Computed values

PBEsol predicts that the (001) surface of Sr in Im-3m (7.0 Å film) has a N(E) within ~0.2 eV of E_F of 1.576 states/eV per atom. optB88-vdW gives the (100) surface of ZrCuSiAs in P4/nmm (5.5 Å film) (remark: doubtful: the k-mesh, or the interpolation on it, may be too coarse) a N(E) within ~0.2 eV of E_F of 0.615 states/eV per atom. PBE gives a (001) film of TaC (about 11 Å thick) a N(E) within ~0.2 eV of E_F of 0.357 states/eV per atom. PW91 gives the (001) facet of B1 ZrN (6.8 Å thick layer) a N(E) within ~0.2 eV of E_F of 0.329 states/eV per atom. PBE predicts that hexagonal MoSiC2 in P6_3mc, hexagonal has a N(E) within ~0.2 eV of E_F of 0.353 states/eV per atom, a Hill-averaged shear modulus G_H of 101.3 GPa, a VRH-averaged elastic modulus E of 262.0 GPa, a C11 of 362.7 GPa, a C12 of 147.4 GPa and a C13 of 113.3 GPa. PBEsol+D3 gives the (110) facet of fluorite-type Al2Cu (10.1 Å thick layer) (remark: doubtful) a N(E) within ~0.2 eV of E_F of 0.323 states/eV per atom. LDA predicts that the (100) facet of B31 NiSi (15.3 Å thick layer) has a N(E) within ~0.2 eV of E_F of 0.401 states/eV per atom. r2SCAN predicts that the (001) surface of B20 RhGe in P213 (7.3 Å film) has a N(E) within ~0.2 eV of E_F of 0.561 states/eV per atom. r2SCAN gives the (110) facet of tetragonal NiCuAl in I4mm, tetragonal (8.2 Å thick layer) a N(E) within ~0.2 eV of E_F of 0.454 states/eV per atom. PBE predicts that the (010) facet of orthorhombic AuCuSn2 in Imm2, orthorhombic (10.7 Å thick layer) has a N(E) within ~0.2 eV of E_F of 0.477 states/eV per atom. PBE gives the (100) surface of NiCu2 in C2/m (15.2 Å film) a N(E) within ~0.2 eV of E_F of 0.860 states/eV per atom. PBEsol predicts that a slab cut parallel to the (010) plane of Ag2InSn (thickness ≈ 10 Å, indices referred to the ordered cell, Au substituted for the outermost In) (remark: doubtful) has a N(E) within ~0.2 eV of E_F of 0.279 states/eV per atom. PBE predicts that a (010) film of Ba2AlSb (about 10 Å thick (on the ordered crystal's own axes), with Bi for the outermost Sb) has a N(E) within ~0.2 eV of E_F of 0.907 states/eV per atom. PBE predicts that the (110) facet of tetragonal RuNiAl2 in P4/mmm, tetragonal (4.2 Å thick layer) has a N(E) within ~0.2 eV of E_F of 0.838 states/eV per atom. PBEsol predicts that the (001) surface of WMo2 in Fmmm (20.0 Å film) has a N(E) within ~0.2 eV of E_F of 0.692 states/eV per atom. r2SCAN gives the (100) surface of T′-La2CuO4 in I4/mmm (5.9 Å film) (remark: doubtful) a N(E) within ~0.2 eV of E_F of 0.158 states/eV per atom. PBE predicts that the (100) facet of orthorhombic Mn2FeGe in Ama2, orthorhombic (6.2 Å thick layer) has a N(E) within ~0.2 eV of E_F of 1.117 states/eV per atom, a spin polarization near the Fermi level of -6.67 % and a largest on-site spin moment of 2.621 μB. PBEsol gives the (100) facet of tetragonal LaCu2Ge2 in I4/mmm, tetragonal (4.2 Å thick layer) (remark: doubtful) a N(E) within ~0.2 eV of E_F of 0.340 states/eV per atom. PBE gives the (100) facet of orthorhombic Ir2Co in Immm, orthorhombic (5.3 Å thick layer) a N(E) within ~0.2 eV of E_F of 1.423 states/eV per atom, a spin polarization near the Fermi level of -14.37 % and a largest on-site spin moment of 1.691 μB. r2SCAN predicts that trigonal InAl2P3 in P3m1, trigonal has a N(E) within ~0.2 eV of E_F of 0.333 states/eV per atom. PBE+D3(BJ) predicts that the (11-20) facet of trigonal Si3C in P3m1, trigonal (5.1 Å thick layer) has a N(E) within ~0.2 eV of E_F of 0.500 states/eV per atom. PBE gives the (101) facet of tetragonal Mg2Zn in I4/mmm, tetragonal (9.3 Å thick layer) (remark: doubtful) a N(E) within ~0.2 eV of E_F of 0.498 states/eV per atom. PBE+SOC predicts that the (010) facet of orthorhombic NbW2 in Fmmm, orthorhombic (11.4 Å thick layer) has a N(E) within ~0.2 eV of E_F of 0.785 states/eV per atom. WC predicts that the (0001) surface of CoCu2 in P-3m1 (6.3 Å film) has a N(E) within ~0.2 eV of E_F of 1.127 states/eV per atom, a spin polarization near the Fermi level of -67.12 % and a largest on-site spin moment of 1.609 μB.